Calculated properties

| Crystal | Symmetry | Case | Method | Result | expt. |
|---|---|---|---|---|---|
| monoclinic Hf12Nb37Ge23 | Pm | - | DFT (r2SCAN) | shear modulus 89 GPa; Young's modulus 228 GPa | - |
| monoclinic GeMoO5 | C2/c | - | r2SCAN+U | density 4.34 g/cm³; energy above competing phases 130 meV/atom | - |
| Mg16Ge16Sb31H | P2 | - | HSEsol | density 4.57 g/cm³; energy above competing phases 126 meV/atom | - |
| orthorhombic Ti8Sn15WO48 | Cmm2 | - | hybrid DFT (HSE06) | computed band gap 0.84 eV | - |
| Li2LuBiTe4 | P2/m | - | r2SCAN+rVV10 | computed least direct gap 1.79 eV | - |
| orthorhombic GeOF2 | Pnma | - | DFT (r2SCAN) | electronic permittivity by r2SCAN 2.60 | - |
| delta-TiN | - | (100) face | DFT (r2SCAN) | work function 2.74 eV | TiN (Fm-3m): work function = 3.75 eV |
| orthorhombic Nb3Rh11Cu4 | Cmmm | (191) face | DFT (r2SCAN) | work function 4.83 eV | - |